Within DFT-PBEsol, tetragonal Al2 As3 Ga2 N1 (P-4m2) is found to have a volume of 18.8 Å³/atom. WTiC (Pna21) (+1.5% biaxial strain in the (001) plane) was studied in MACE-MPA-0 (machine-learned potential), where its volume equals 12.9 Å³/atom. Within DFT-PBE, rhombohedral N8 Sn3 Zr3 (R3) (remark: doubtful) is found to have a hole mass (harmonic mean over directions) of 2.709 m_e. Within DFT-PBEsol, tetragonal Co1 Ni1 Si4 (P4/mmm) ((001) in-plane biaxial strain of +2%) is found to have a density of states within about 0.2 eV of the Fermi level of 0.188 states/eV per atom, an energy relative to the unstrained cell of 7.367 meV/atom and a mean in-plane stress, positive in tension of 4.347 GPa. monoclinic Cr2 Li3 Ni1 O6 (C2/m) was studied in DFT-r2SCAN, where its largest spin moment on one atom equals 2.690 μB. CuPt-ordered AlGaAs2 was studied in DFT-PBEsol, where its volume equals 22.8 Å³/atom. orthorhombic Al8 Co1 Ir1 Rh2 Ru4 (Cmmm) was studied in vdW-DF-C09, where its density of states within about 0.4 eV of the Fermi level equals 0.450 states/eV per atom. Within DFT-PBE, tetragonal Fe1 Ni7 Pt6 (P4/mmm) (with the lattice vectors of Mn6FeNi7) is found to have a magnetic moment of 0.31 μB/atom.